First-principles data

At the HSE06-D3(BJ)//r2SCAN+rVV10 level, the etch step (*Si)GeH3 + H(g) → *Si• + GeH4(g) (H• breaking the last Ge-Si back bond, from the Ge side) on slab of Si(111) whose top-layer atoms are each capped with one H (1.15 nm² slab model) (remark: its k-points omit Γ, so the gap may be too wide) shows a calculated HOMO–LUMO gap of the thin slab before the step, including surface states of 1.85 eV, a highest occupied level of the slab relative to the vacuum level before reaction of -5.29 eV, a vacuum-referenced lowest unoccupied eigenvalue of the slab prior to the step of -3.43 eV, a calculated thin-slab E_gap incl. surface states after reaction and desorption of any volatile product of 1.50 eV, a highest occupied orbital energy ε_HOMO of the slab relative to E_vac (post-step, any volatile product removed) of -5.30 eV and an E_LUMO of the reacted slab (E_vac = 0, any gas product removed) of -3.79 eV.

According to HSE06-D3(BJ)//r2SCAN+rVV10, the etch step (*O)SiF3 + NH3(g) → *OH + SiF3(NH2)(g) (NH3 breaking the last Si-O back bond; once the site has reacted with 2 HF) on amorphous SiO2 slab terminated with OH at an areal density of 4.1 nm⁻² (initial d(Si-F) = 1.56, 1.57, 1.57 Å and d(Si-O) = 1.60 Å at the reacting Si, 1.60 Å bond broken, cell area 1.45 nm²) (remark: one patch of a glass that a learned potential made; one site of one small amorphous model; the surface is metastable, as it has a lower form) has a calculated HOMO–LUMO gap of the thin slab before the step, including surface states of 7.52 eV, a highest occupied level of the slab relative to the vacuum level before reaction of -9.15 eV, a vacuum-referenced lowest unoccupied eigenvalue of the slab prior to the step of -1.62 eV, a calculated thin-slab energy gap at the reaction saddle point, taking surface states into account of 6.56 eV, a calculated thin-slab E_gap incl. surface states after reaction and desorption of any volatile product of 7.56 eV and a highest occupied orbital energy ε_HOMO of the slab relative to E_vac (post-step, any volatile product removed) of -8.95 eV.